Simulation summary

According to PBEsol, RuIr$_3$Co (C2/m, monoclinic) has a lattice constant a of 9.737 Å, a lattice constant b of 2.695 Å, a lattice constant c of 10.13 Å, a density of 18.45 g/cm³, a mean distance to the nearest neighbour of 2.580 Å and a β of the conventional cell of 93.55 °.

According to PBEsol, Sr$_2$IrPt (R3m, rhombohedral) has a lattice constant a of 4.373 Å, a lattice constant c of 23.77 Å, a density of 7.120 g/cm³, a mean distance to the nearest neighbour of 2.842 Å and a mean distance from Pt to its 3 nearest neighbours of 2.525 Å.

According to r2SCAN, In incorporated on the Ge sublattice (In$_{Ge}$) (site 5 of 5) in Sn$_5$Ge$_5$Si$_6$ (P3m1, trigonal) (1 in 15) has a lattice constant a of 4.132 Å, a lattice constant c of 27.60 Å, a mean distance from the doped site to its 4 nearest neighbours of 2.654 Å and a change in volume per atom of 0.775 %.

At the r2SCAN level, Nb6Mo5Ge (Immm) shows a lattice constant a of 4.538 Å, a lattice constant b of 6.470 Å, a lattice constant c of 13.64 Å, a density of 9.206 g/cm³, a mean distance to the nearest neighbour of 2.761 Å and a shortest distance between two atoms of 2.753 Å.